DFT results

| crystal | symmetry | system | method | remark | result |
|---|---|---|---|---|---|
| rock-salt cadmium sulfide | - | titanium on the cadmium site, 1 in every 27 substituted | vdW-DF-C09 | doubtful: the moment doesn't fit the electron count, so bands are partly filled on this k-mesh | cell spin magnetic moment 1 μB; largest atomic spin magnetic moment 0.933 μB |
| GaVHf | I4/mmm | tungsten on the vanadium site, 1 in every 10 substituted | r2SCAN meta-GGA | - | length of lattice vector a 3.703 Å; lattice parameter c 14.65 Å; average bond length at the dopant site (8 nearest neighbors) 2.658 Å; volume change per atom 0.364 % |
| Pt4Au | I4/m | (101) surface, 10.0 Å film | r2SCAN meta-GGA | - | calculated band gap 0.00 eV |
| Bi2Rh | P-1 | neutral rhodium vacancy (site 2 of 2), 24-atom host supercell | r2SCAN meta-GGA | - | mean outward relaxation of the nearest neighbours around the defect -0.011 Å; largest displacement of a host atom 0.217 Å |
| Al7P4Sb2As | P1 | - | PET-MAD-S 1.6 (machine-learned potential) | - | G_H 39.56 GPa; Hill Young's modulus E_H 99.27 GPa; ω_max(Γ) of the simulation cell 411.9 cm^-1; ΔE_mix vs. R3 Al7P4Sb3 and R3 Al7P4As3 7.435 meV/atom; Hill-averaged Poisson ratio 0.255; Vickers hardness predicted by an empirical model 5.974 GPa |
| Ni12Co2Mn | C2/m | - | DFT (PBEsol) | - | net magnetic moment μ 0.89 μB per atom |
| Ga2NAs | R3m | (11-20)-oriented surface, 7.2 Å thick | WC | - | conduction band minimum below the vacuum level 4.32 eV |
| Zn5MgSe4Te2 | P31m | - | r2SCAN meta-GGA | - | formation energy per atom -0.84 eV/atom |
| Ag3AsO4 | P-43n | - | DFT-LDA | - | density of states N(E) averaged over approximately E_F ± 0.4 eV 0.314 states/eV per atom |
| SnZnTe2 | P63mc | sheet, 1 layer | rVV10 | doubtful | conduction band minimum below the vacuum level 4.68 eV |
| AuSr2Ge3 | Fmmm | neutral strontium vacancy (next to 4 Au and 8 Ge), supercell size: 24 atoms, reference: pure elements | PET-OMat-S (machine-learned potential) | - | defect formation energy 2.53 eV |
| barium zincate | Cmcm | neutral barium vacancy, 32-atom host supercell | DFT (PBEsol) | doubtful | cell spin magnetic moment 0.328 μB; largest atomic spin magnetic moment 0.055 μB |
| stannite-type HgCu2SiTe4 | - | lead on the mercury site, 1 in every 4 substituted | HSE06 hybrid DFT | - | calculated E_gap (HOMO-LUMO) 0.000 eV |
| Ga8TeSe3S4 | P1 | bromine on the selenium site (site 2 of 3), 1 in every 6 substituted | HSE06+D3(BJ) | - | calculated maximum gap around the Fermi energy 0.977 eV; calculated E_gap (HOMO-LUMO) 0.000 eV |
| iron disilicide | P4/mmm | cobalt on the iron site, with 12.5% cobalt | DFT (PBEsol) | - | length of lattice vector a 2.677 Å; lattice parameter c 5.109 Å; average bond length at the dopant site (8 nearest neighbors) 2.357 Å; volume change per atom 0.063 % |
| MgCu2SiS4 | Pmn21 | Cr substituting for Cu, 1 in 8 | r2SCAN+rVV10 | doubtful: it includes the strain energy of another functional's geometry | substitution energy E_sub 0.41 eV |
| Sn2ZnLu | P4/nmm | (100)-oriented surface, 6.4 Å thick | r2SCAN meta-GGA | - | mean nearest-neighbour (NN) spacing 2.862 Å; slab thickness between the outermost nuclei 4.666 Å; shortest nearest-neighbor distance 2.614 Å |
| RbK2PtO4 | I-4m2 | (100) surface, 15.8 Å film | BEEF-vdW | - | work function 4.79 eV |
| Ga4BaO7 | C2/c | nitrogen on the oxygen site (site 3 of 4), 1 in every 14 substituted | GAM | - | cell spin magnetic moment 0.999 μB; largest atomic spin magnetic moment 0.617 μB |
| Rh2LaP2 | P4/nmm | (100)-oriented surface, 12.5 Å thick | r2SCAN+SOC | - | work function 3.87 eV |
| Fe2CoNi | Pmmm | (110) surface, 6.1 Å film | vdW-DF2 | doubtful: it includes the strain energy of another functional's geometry | specific surface energy 1.75 J m-2 |
| BeNaP | P4/nmm | (100)-oriented surface, 9.4 Å thick | N12-SX | - | conduction band minimum below the vacuum level 1.95 eV |
| CdK2AsH | P21/m | indium on the cadmium site, 1 in every 8 substituted | DFT (PBEsol) | - | calculated maximum gap around the Fermi energy 0.927 eV; calculated E_gap (HOMO-LUMO) 0.000 eV |
| CaMg2Al2N4 | Cm | - | HSE06+BSE | - | 589 nm reflectivity 16.21 %; 589 nm refractive index 2.348 |